Simulation summary

Q: What does HSE06 give for Se adsorbed on free-standing single-layer 2H-MoTe2 (remark: such sites, shapes and spins missed their lab check)?
A: The net spin moment (charge 0) is 0.0 μB, the distance from the Se atom to its nearest neighbour, Te (charge 0) is 2.40 Å, the height of the Se atom above the sheet's outer atomic plane (charge 0) is 2.24 Å, the Bader charge of the Se atom (charge 0) is -0.49 e, the distance from the Se atom to its nearest neighbour, Te (charge -1) is 2.42 Å and the height of the Se atom above the sheet's outer atomic plane (charge -1) is 2.19 Å.

Q: What does r2SCAN give for the CsCl-type RhAl(110)–rock-salt TiN(111)–CsCl-type RhAl(110) trilayer with 7 atomic planes of N-terminated TiN (listed from the bottom up, matched at 6:10:6 surface cells, strained by up to 1.7%, each crystal's close-packed rows turned from the last one's by 19° then 19°) (remark: this method missed its lab check; an idealized interface)?
A: The work of adhesion (between the TiN and the upper RhAl) is 2.10 J/m².

Task: estimate the r2SCAN result for vacancy-compensated Yb-doped Pca2₁ Hf0.5Zr0.5O2, Yb on 12.5% of cation sites and vacancies on 3.12% of O sites (stress-free, one quasi-random Hf14Zr14Yb4O62 cell).
Answer: mean static permittivity (at fixed strain) 24.6, static permittivity along the long axis a (at fixed strain) 20.5, static permittivity along b (at fixed strain) 24.6 and static permittivity along the polar axis c (at fixed strain) 28.6

Task: estimate the r2SCAN+rVV10 result for wurtzite GaN with Li on 8.33% of the cation sites and Nb on 8.33% of the cation sites (stress-free, one quasi-random Ga40Li4Nb4N48 cell) (remark: not checked against measurements).
Answer: static permittivity perpendicular to c (at fixed strain) 11.14 and static permittivity along c (at fixed strain) 16.08

Task: estimate the rev-vdW-DF2 result for the band of the antisymmetric C-H stretch of CH3 bonded to C (2 modes per cell) at the reacting site after the step Si-H* + Si(nPr)(OMe)3 → Si-Si(nPr)(OMe)2* + MeOH on hydrogen-terminated silicon (100)-(2×1) with one hydrogen atom at each end of every dimer (1.2 nm² cell) (remark: not checked against measurements; the product may have lower forms).
Answer: infrared intensity (per cell, field normal to the surface) 18 km/mol

Task: estimate the HSE06 result for vacancy-compensated La-doped Pca2₁ Hf0.75Zr0.25O2, La on 12.5% of cation sites and vacancies on 3.12% of O sites (stress-free, one quasi-random Hf21Zr7La4O62 cell, single domain, axis 1 the long one and 3 along the polarization as counted from fluorite) (remark: not checked against measurements; the polar phase is strongly distorted).
Answer: elastic constant C44 76 GPa, elastic constant C55 60 GPa and elastic constant C66 80 GPa

Q: What does r2SCAN+rVV10 give for PH3 on unpassivated, bare Cu(100) (coverage 0.99 per nm², intact)?
A: The deformation energy of the surface is 0.03 eV, the deformation energy of the adsorbate is 0.04 eV, the interaction energy of the deformed adsorbate and surface is -1.12 eV, the nonlocal dispersion term of the adsorption energy is -0.21 eV, the zero-point energy change on adsorption is 0.06 eV and the highest harmonic wavenumber of the adsorbate is 2406 cm-1.

Q: What does HSE06 ΔSCF on r2SCAN geometries give for hafnium-site tin in zircon-type hafnium silicate (charge -2, atom: O with 1 Si at 1.60 Å, 1 Hf at 2.10 Å and 1 Sn at 2.31 Å, 2.3 Å from the defect) (remark: such values missed their lab check)?
A: The core-level O 1s binding-energy shift (relative to the perfect crystal) is -1.37 eV.

Q: What does LAK on r2SCAN geometries give for an In atom (bonded to 6 O; to 5 O without the defect; 2.63 Å from the defect) at interstitial H (charge -1; as a hydroxyl; nearest metals Zn at 2.4 Å, In at 2.6 Å, In at 2.7 Å, In at 2.7 Å and In at 2.8 Å) in amorphous In-Ga-Zn-O (In:Ga:Zn = 5:1:3) (remark: such values missed their lab check, which had only other elements; a learned potential made the glass; it may ionize in a larger cell; metals trap two of the electrons, and in HSE06 such forms are almost never as stable as charge +1)?
A: The quadrupole coupling C_Q of ¹¹⁵In is 121 MHz.

Task: estimate the r2SCAN on r2SCAN+rVV10 geometries result for the reaction Si-C + HBr → Si-Br + H-C of one molecule with one Si-C bond in amorphous SiCN:H dielectric whose H atomic fraction is 39% (represented by Si36N22C28H54) (at one 1.87 Å bond picked for a low product, with the attacked Si bonded to 1 H, 1 N and 2 C, and the leaving C to 4 Si at angles of 104°, 108° and 129° to the bond) (remark: barely checked against measurements; the glass is a bond-switching model; probably about 0.2 eV too low, to judge by coupled cluster on molecules; the highest of 2 saddles).
Answer: transition-state energy (relative to the free gas and the empty glass) 1.23 eV and activation barrier (from the molecule's lowest state beside the bond) 1.41 eV

Task: estimate the LAK + Landauer transport result for the (103) twinning boundary of C54 TiSi2 (with a the shortest axis and c the longest) (remark: the same calculation in r2SCAN missed its lab check on pure metals' clean boundaries).
Answer: specific resistance 1.12 fΩ m², mean electron reflection probability 39.9 % and Landauer conductance per area 0.3552 ×10¹⁵ S/m²

Q: What does LAK on r2SCAN geometries give for an O atom (neighbours Ga at 1.85 Å (which has 4 O), Ga at 1.88 Å (4 O), Ga at 1.92 Å (4 O); 2.38 Å from the defect) at an O vacancy (charge +2; the missing O was bonded to 3 Ga; nearest metals Ga at 2.4 Å, Ga at 2.4 Å, Ga at 3.0 Å, Ga at 3.2 Å and Ga at 3.5 Å) in a-Ga2O3 (remark: such values missed their lab check; a learned potential made the glass; includes a lasting rearrangement of the glass)?
A: The quadrupole coupling C_Q of ¹⁷O is 4.67 MHz and the field-gradient asymmetry η is 0.65.

Q: What does transition-state theory on PBE0-D3(BJ) give for the gas-phase reaction TiCp2(OtBu)2 → TiCp2(OH)(OtBu) + Me2C=CH2 (remark: not checked against measurements)?
A: The log10 of the high-pressure rate constant in s⁻¹ (200 °C) is -11.8, the log10 of the high-pressure rate constant in s⁻¹ (300 °C) is -7.3 and the log10 of the high-pressure rate constant in s⁻¹ (400 °C) is -4.1.

Task: estimate the r2SCAN on r2SCAN+rVV10 geometries result for a surface O atom (bonded to Si, and to Al of the adsorbate; 0.3 Å below the adsorbate-free surface's top heavy atom) beside the adsorbed product of the step O-AlMe2* + H2O → O-AlMe(OH)* + CH4 (earlier: AlMe3 monomer binds at O-H and loses Me as CH4) on α-cristobalite SiO2(101) slab with single (Q3) silanols at a coverage of 4.9 nm⁻² (coverage 0.61 per nm²) (remark: the product may have lower forms).
Answer: Bader charge of O (ground state) -1.62 e and Bader charge of O (with the core hole, counting its charge) -0.89 e

Q: What does ωB97M-V//ωB97X-D3(BJ) give for Cl⁻ production by DEA to gas-phase SnClI2 with SnI2 as the neutral fragment (remark: not checked against measurements)?
A: The thermochemical threshold energy at 0 K is -1.45 eV.

Q: What does r2SCAN give for antipolar Pbca-Hf0.5Zr0.5O2 with 6.25% of the host cations replaced by dysprosium and 1.56% of the oxygen sites left vacant to compensate (stress-free, one quasi-random Hf15Zr15Dy2O63 cell) (remark: not checked against measurements; 4f levels left out)?
A: The theoretical band gap (counting any defect levels) is 4.0 eV.

Task: estimate the RPBE//r2SCAN+rVV10 result for the reaction iPrOH → C3H7O* + H* (by C-H scission; iPrOH = isopropanol) on bare Mo(110) (1.12 nm² cell) (remark: not checked against measurements).
Answer: reaction energy (from the separated reactants to the adsorbed products, with the surface annealed) -0.28 eV

Task: estimate the scalar-relativistic CCSD(T) result for the Li + Kr system (two neutral atoms in free space) (lowest electronic state found, relative to the separate atoms) (remark: not checked against measurements).
Answer: interaction energy (0.1 Å apart) 7567.1 eV, interaction energy (0.125 Å apart) 5254.3 eV, interaction energy (0.15 Å apart) 3806.2 eV, interaction energy (0.2 Å apart) 2181.7 eV, interaction energy (0.25 Å apart) 1377.3 eV and interaction energy (0.3 Å apart) 940.1 eV

Q: What does r2SCAN-D4//ωB97X-D3(BJ) give for the gas-phase ion-pair dissociation e⁻ + PH2(SiH3) → PH(SiH3)⁺ (rearranged) + H⁻ + e⁻ (remark: not checked against measurements)?
A: The thermochemical threshold energy at 0 K is 10.46 eV.

Q: What does r2SCAN give for one impact of a neutral 25 eV Ar atom on Cl-terminated Si0.5Ge0.5(100)-(2×1) (one Cl per dimer atom) (incident along the normal, aimed at a point 0.1 Å from the highest atom, which is Cl, on a line that passes 0.10 Å from Cl 2.0 Å above the top and 0.75 Å from Ge at the top, slab at 0 K) (remark: not checked against measurements; one trajectory, not a mean)?
A: The lasting energy change (of the relaxed slab and whatever left it, at rest, over the untouched slab and the free projectile) is 6.37 eV.

Task: estimate the r2SCAN molecular dynamics result for one impact of a neutral 15 eV He atom on clean W(100) (incident along the normal, on a line that passes 1.87 Å from W at the top and 0.60 Å from W 1.5 Å below the top, slab at 0 K) (remark: not checked against measurements; one trajectory, not a mean).
Answer: number of the slab's bonds left broken 0.00

Task: estimate the r2SCAN result for self-trapped holes (peroxide, charge state +2) in amorphous Ga-Zn-O (Ga:Zn = 5:1) (on atoms within a few Å of an O site at the top of the valence band, originally bonded to Ga at 1.83 Å, Ga at 1.84 Å, Zn at 2.01 Å, Fermi level at the conduction band minimum, against the perfect film) (remark: a learned potential made the glass; not checked against measurements, and a related check on crystals missed; one site in one model).
Answer: formation energy (charge +2) 4.77 eV

Q: What does LAK + Boltzmann transport with a constant mean free path give for orthorhombic Pt2Al (Pmma) (r2SCAN structure, axes b < c < a) (remark: the same calculation in r2SCAN missed its lab check; the mean Hall coefficient's sign depends on the scattering that is assumed)?
A: The ordinary weak-field Hall coefficient at 295 K (negative if electron-like) (field along a) is -1.22 ×10⁻¹⁰ m³/C, the ordinary weak-field Hall coefficient at 295 K (negative if electron-like) (field along b) is -2.32 ×10⁻¹⁰ m³/C, the ordinary weak-field Hall coefficient at 295 K (negative if electron-like) (field along c) is 13.1 ×10⁻¹⁰ m³/C and the ordinary weak-field Hall coefficient at 295 K (negative if electron-like) (averaged over directions) is 3.20 ×10⁻¹⁰ m³/C.

Task: estimate the r2SCAN+rVV10 result for InP (110) surface, bare before adsorption, with 8.2 × 10¹⁴ H atoms/cm² adsorbed (1.47 nm² cell).
Answer: mean Bader charge before the modification (surface P bonded to 1 H of the added atoms) -0.83 e, mean Bader charge after the modification (surface P bonded to 1 H of the added atoms) -0.17 e, mean length of the intact back bonds to In before the modification (surface P bonded to 1 H of the added atoms) 2.528 Å and mean length of the intact back bonds to In after the modification (surface P bonded to 1 H of the added atoms) 2.562 Å

Q: What does PBEsol give for B at the Mo/TiN coincidence phase boundary, (110) plane of Mo against the Ti-terminated (111) plane of TiN (one solute atom per 0.98 nm², matched at 14:13 surface cells, rotated by 0.8°, TiN strained by 0.2% and -2.7%) (remark: the same calculation in r2SCAN missed its lab check; an idealized interface, with no sites tried inside the TiN)?
A: The Rice-Wang change in the work of separation per solute atom (negative if embrittling) (solute on the Mo fracture surface) is 0.24 eV.

Q: What does RPBE give for C in an interstitial site at the commensurate MoSi2(110)/TiN(111) interface, MoSi2 in its tetragonal form and TiN with N termination (one solute atom per 0.71 nm², matched at 4:9 surface cells, rotated by 0.1°, TiN strained by 0.9% and 0.6%) (remark: the same calculation in r2SCAN missed its lab check; an idealized interface, with no sites tried inside the TiN; the fracture surfaces are metastable)?
A: The Rice-Wang change in the work of separation per solute atom (negative if embrittling) (solute on the TiN fracture surface) is -0.31 eV.

Task: estimate the DD-RSH-CAM result for La on Ge's site in GeSi3 (P-4m2) (an ordered alloy) (remark: this method missed its lab check).
Answer: highest stable charge 1 e and lowest stable charge -1 e

Q: What does ωB97M-V/SMD//B3LYP-D4 with 12 explicit outer waters give for the exchange reaction HF + [TeOF2(OH)3]⁻ ⇌ H2O + [TeOF3(OH)2]⁻ in aq. solution (remark: not checked against measurements, and ωB97M-V/SMD's mean absolute error on binding constants is 1.8 log units)?
A: The log10 of the equilibrium constant at 25 °C is 2.5 and the standard Gibbs energy of reaction at 25 °C is -14.5 kJ/mol.

Task: estimate the harmonic transition-state theory on rev-vdW-DF2 result for the dissociation step *Ti(NH3)I3 → *TiI3 + *NH3 on the (100) facet of TiN terminated by both N and Ti (remark: this method missed its lab check on barriers; the saddle has no imaginary mode on a rigid slab; a lower minimum than the products' lies just after the saddle).
Answer: log10 of the backward rate constant in s⁻¹ (300 °C, per site at unit coverages) 9.6

Task: estimate the harmonic transition-state theory on RPBE//rev-vdW-DF2 result for CH2NH(ads) → CHNH(ads) + H(ads) on Al-terminated γ-TiAl(110).
Answer: log10 of the forward rate constant in s⁻¹ (200 °C) 10.9, log10 of the forward rate constant in s⁻¹ (300 °C) 11.3, log10 of the forward rate constant in s⁻¹ (400 °C) 11.6, log10 of the backward rate constant in s⁻¹ (300 °C, per site at unit coverages) 7.8 and log10 of the reaction probability per collision from the gas (300 °C) -0.8

Q: What does rev-vdW-DF2 give for c-C5H6/Ti5Si3(0001) (Si/Ti-terminated) (remark: this method missed its lab check; the program warned about an electronic state)?
A: The adsorption energy (negative if bound) is -2.26 eV and the formation energy (against CH4(g) and H2(g)) is 3.74 eV.

Q: What does RPBE//rev-vdW-DF2 give for the reaction CH2CH* → CH2* + CH* on Ni/Si-terminated NiSi(111) (remark: the barrier may be too low, as DFT didn't follow the whole path)?
A: The activation barrier from the adsorbed reactant is 1.90 eV.